First-principles data

| Crystal | Space group | Case | Method | Result |
|---|---|---|---|---|
| TiSb2 | I4/mcm | - | PBEsol with spin–orbit coupling | relative increase in electrical resistivity with temperature at 300 K 0.37 % per K; volume resistivity at 77 K 7.7 uOhm cm; 8 nm wire resistivity at 300 K along the best of three axes 91 uOhm cm; current-weighted carrier mean free path ℓ (300 K) 15 nm; Drude relaxation time at 300 K 39 fs; electronic thermal conductivity LσT at 300 K (Wiedemann–Franz) 15 W/mK |
| AgAlSnS4 | Imma | negative charge carriers (e⁻) | HSE06 with spin–orbit coupling | (PF/τ)_max (300 K, abs(S) ≥ 100 μV/K) 1.9 ×10¹⁰ W/(m K² s); (PF/τ)_max (600 K, abs(S) ≥ 100 μV/K) 5.1 ×10¹⁰ W/(m K² s); (PF/τ)_max (900 K, abs(S) ≥ 100 μV/K) 19 ×10¹⁰ W/(m K² s) |
| Gd2S3 | Pnma | - | r2SCAN | Δa/a (%) per 1% ΔV/V 0.42; axial strain εb (%) at a volume strain of 1% 0.25; percent change in lattice parameter c per 1% change in volume 0.33 |
| CaZn3(CO3)4 | R32 | holes | r2SCAN with spin–orbit coupling | thermoelectric power (TEP) at 900 K with doping of 1e+18 per cubic centimetre 805 μV/K; thermoelectric power (TEP) at 900 K with doping of 1e+19 per cubic centimetre 607 μV/K; thermoelectric power (TEP) at 900 K with doping of 1e+20 per cubic centimetre 409 μV/K; thermoelectric power (TEP) at 900 K with doping of 1e+21 per cubic centimetre 214 μV/K |